Computed values

compound & symmetry & case & method & remark & result \\
\hline
SrNi$_{2}$Zn$_{3}$ & P6/mmm & Mn$_\text{Ni}$ center, 1 in 12 & r²SCAN & - & DOS within ~0.4 eV of E$_{F}$ 0.501 states/eV per atom; degree of spin polarisation around E$_{F}$ -6.02 %; net magnetic moment of the simulation cell (spin only) 3.29 μB; largest atomic spin magnetic moment 3.906 μB \\
AgCu3 & P4/mmm & - & SOGGA & - & DOS within ~0.4 eV of E$_{F}$ 0.288 states/eV per atom \\
TaNb$_{7}$N$_{8}$ & P$\bar{6}$m2 & - & r2SCAN+D3(BJ)+SOC & - & DOS within ~0.4 eV of E$_{F}$ 0.181 states/eV per atom; energy relative to the composition-weighted average of NbN and TaN in their P63/mmc forms -1.792 meV atom⁻¹ \\
Sr2Pt2Sn & P-1 & Zr substituting for Sr, 1 in 12 & vdW-DF-C09 & - & DOS within ~0.4 eV of E$_{F}$ 0.536 states/eV per atom \\
Mg4Rh2AuCu & R-3m & neutral Mg vacancy (14-fold site), 32-atom cell & HSEsol & - & DOS within ~0.4 eV of E$_{F}$ 0.295 states/eV per atom \\
Au2CuSn4 & C2/m & neutral Sn vacancy (5-fold site), 28-atom cell & r²SCAN & - & DOS within ~0.4 eV of E$_{F}$ 0.384 states/eV per atom \\
W$_{2}$TiMoS$_{8}$ & P3m1 & W$_\text{Ti}$ (q = 0) center, 48-atom cell & LDA & - & DOS within ~0.4 eV of E$_{F}$ 0.177 states/eV per atom \\
1T-VS$_{2}$ & - & Pb$_\text{V}$ center, 1 in 9 & rVV10 & - & DOS within ~0.4 eV of E$_{F}$ 0.635 states/eV per atom; net magnetic moment of the simulation cell (spin only) 0.000 μB; largest atomic spin magnetic moment 0.000 μB \\
Mo$_{3}$NiB$_{3}$ & Cmcm & Ta$_\text{Mo}$ center (15-fold site), 1 in 18 & r2SCAN+rVV10 & - & DOS within ~0.4 eV of E$_{F}$ 0.353 states/eV per atom \\
Ti$_{3}$Ag$_{3}$S$_{8}$ & R$\bar{3}$m & Ti$_\text{i}$ (q = 0) center, 28-atom cell & GAM & doubtful: the cells may differ in a second way, such as a distortion that only some of them made, so their differences needn't come from the stated change & DOS within ~0.4 eV of E$_{F}$ 0.497 states/eV per atom \\
Hf2S & P63/mmc & Sb substituting for Hf, 1 in 16 & r²SCAN & - & DOS within ~0.4 eV of E$_{F}$ 0.438 states/eV per atom \\
TiMoGe4 & C2/m & V substituting for Ti, 1 in 6 & r²SCAN & - & DOS within ~0.4 eV of E$_{F}$ 0.350 states/eV per atom \\
La$_{2}$Al$_{2}$Pb$_{3}$Ge & P3m1 & - & PBEsol & - & DOS within ~0.4 eV of E$_{F}$ 0.517 states/eV per atom; frequency of the highest optical mode at Γ in the computed cell 252.8 cm^-1; energy relative to the composition-weighted average of LaAlGe$_{2}$ and LaAlPb$_{2}$ in their P$\bar{3}$m1 forms 48.66 meV atom⁻¹ \\
FeNb2S6 & C2/m & - & rVV10 & - & DOS within ~0.4 eV of E$_{F}$ 0.389 states/eV per atom; degree of spin polarisation around E$_{F}$ -53.71 %; largest atomic spin magnetic moment 2.171 μB \\
RuRhNi$_{2}$Al$_{4}$ & P4/mmm & Cu$_\text{Ru}$ center, 1 in 4 & HSE06 & - & DOS within ~0.4 eV of E$_{F}$ 0.318 states/eV per atom \\
Ti$_{6}$CoNi$_{5}$ & C2/m & - & PBEsol & - & DOS within ~0.4 eV of E$_{F}$ 0.975 states/eV per atom \\
In$_{5}$Ga$_{3}$Te$_{8}$ & I4/mmm & Te$_\text{Ga}$ (q = 0) center (site 1 of 2), 32-atom cell & MS-B86bl & - & DOS within ~0.4 eV of E$_{F}$ 0.394 states/eV per atom \\
CrB2 & P63/mmc & neutral Cr-on-B antisite (site 2 of 3), 48-atom cell & r²SCAN & - & DOS within ~0.4 eV of E$_{F}$ 0.361 states/eV per atom \\
Ta$_{2}$Co & I4/mcm & Cd$_\text{Co}$ center, 1 in 8 & r²SCAN & - & DOS within ~0.4 eV of E$_{F}$ 0.870 states/eV per atom \\
MnFeCoPt & P4mm & - & r²SCAN & - & DOS within ~0.4 eV of E$_{F}$ 0.639 states/eV per atom; degree of spin polarisation around E$_{F}$ -14.36 %; largest atomic spin magnetic moment 3.556 μB \\
Ag3Zn3In & P63/m & neutral Zn-on-Ag antisite, 28-atom cell & HISS & doubtful & DOS within ~0.4 eV of E$_{F}$ 0.199 states/eV per atom \\
RuO2 & P42/mnm & Mn substituting for Ru, 1 in 8 & PBEsol & - & DOS within ~0.4 eV of E$_{F}$ 0.657 states/eV per atom; degree of spin polarisation around E$_{F}$ 3.56 %; largest atomic spin magnetic moment 2.199 μB \\
RuCu$_{4}$Al$_{5}$ & Cm & H$_\text{i}$ (q = 0) center, 30-atom cell & PBEsol & - & DOS within ~0.4 eV of E$_{F}$ 0.306 states/eV per atom \\
Y$_{4}$SiSeS$_{2}$ & P2/m & N$_\text{S}$ center (site 1 of 2), 25% N & PBEsol & - & DOS within ~0.4 eV of E$_{F}$ 0.317 states/eV per atom \\